DFT results

* diffusion of the pair of substitutional S and a vacancy on Al sites along the coincidence interface of Al3Sc(111) with Ta-terminated WC-type TaN(0001), matched at 1:4 surface cells, rotated by 0°, TaN strained by -1.6% and -1.6%: r²SCAN (remark: this method missed its lab check; an idealized interface) barrier height for diffusive migration along [10-1] 1.32 eV, barrier height for diffusive migration along [-12-1] 1.32 eV, minimum migration barrier over directions, relative to the bulk value -0.09 eV, migration barrier in the easiest direction minus the bulk's, plus the segregation energy -0.23 eV
* Ta5N6 (space group P6_3/mcm), Mo_{i} diffusion: optB86b-vdW on r2SCAN geometries (remark: not checked against measurements; a lower path may be missing; may be a little too low, as the path may rely on the cell's periodic images) activation energy for migration within the (001) plane 4.05 eV, upper bound on the barrier to 3D long-range migration, E_m 6.55 eV, solution energy at the highest saddle point, relative to bulk Mo 6.48 eV